1. Pt on Ta(110) in pseudomorphic registry: r²SCAN+rVV10 lower principal misfit strain (positive if stretched) (against its own fcc (111)) -3.1 %, higher principal misfit strain (positive if stretched) (against its own fcc (111)) 18.7 %, biaxial misfit strain relative to bcc (110) at equal atomic volume (tensile positive) 5.7 %
2. Fe on Os(0001) in pseudomorphic registry: r²SCAN+rVV10 ε_min relative to the film's own bcc (110) (tensile > 0) -4.4 %, ε_max, principal misfit strain referenced to the film's own bcc (110) (tensile positive) 17.1 %, pseudomorphic biaxial strain against an fcc (111) layer at unchanged atomic volume (positive if stretched) 7.4 %
3. Os on Nb(110) in pseudomorphic registry: r²SCAN+rVV10 lower principal misfit strain (positive if stretched) (against its own hcp (0001)) -1.5 %, higher principal misfit strain (positive if stretched) (against its own hcp (0001)) 20.6 %, biaxial misfit strain relative to bcc (110) at equal atomic volume (tensile positive) 8.7 %
4. pseudomorphic Ni on Nb(110): r²SCAN+rVV10 lower principal misfit strain (positive if stretched) (against its own fcc (111)) 9.7 %, higher principal misfit strain (positive if stretched) (against its own fcc (111)) 34.4 %, biaxial misfit strain relative to bcc (110) at equal atomic volume (tensile positive) 19.7 %
5. pseudomorphic Co on Fe(110): r²SCAN+rVV10 lower principal misfit strain (positive if stretched) (against its own hcp (0001)) -5.4 %, higher principal misfit strain (positive if stretched) (against its own hcp (0001)) 15.9 %, biaxial misfit strain relative to bcc (110) at equal atomic volume (tensile positive) 3.4 %